Calculated properties

Q: What does MS-PBEl give for ScCa2O3F (space group P4/nmm) (on the lattice of Sr2ScO3F)?
A: The calculated energy band gap is 3.42 eV.

Task: estimate the DD-r2SCANH result for CH3N3O2S (space group P-1).
Answer: calculated energy band gap 8.18 eV

Task: estimate the HSE06 result for Zn2CdMgO4 (space group R3m) (+2% uniaxial strain along [0001]).
Answer: calculated energy band gap 1.89 eV

Task: estimate the HSE06 result for Nb2Au4Cd3 (space group P-3m1) (on the lattice of Zr2Au4Cd3).
Answer: calculated energy band gap 0.00 eV

Task: estimate the HSE06 result for Co4W (space group I4/m).
Answer: calculated energy band gap 0.00 eV

Q: What does r²SCAN give for PbZnCu2Se4 (space group I-42m)?
A: The calculated energy band gap is 0.00 eV.

Task: estimate the r²SCAN result for Ga2Ru4MnMg (space group P4/mmm) (P4/mmm order with 100% unlike pairs).
Answer: calculated energy band gap 0.00 eV

Q: What does vdW-DF2 give for Pb2SnSTe2 (space group Imm2)?
A: The calculated energy band gap is 0.30 eV.

Task: estimate the HSE06 result for ZnCd4S5 (space group I-4m2).
Answer: calculated energy band gap 2.26 eV

Task: estimate the r²SCAN result for MoSiGe (space group P3212) (+1.5% biaxial strain in the (11-20) plane, other dimensions held) (remark: doubtful: the gap is so narrow that the bands may be crossed or inverted).
Answer: calculated energy band gap 0.13 eV

Task: estimate the GW (G0W0 from PBE) result for Al2PAs (space group P-4m2) (on the lattice of Ga2PAs).
Answer: calculated energy band gap 2.09 eV

Task: estimate the PBEsol+D3 result for Ga4Ge4Te3S (space group Pm).
Answer: calculated energy band gap 0.44 eV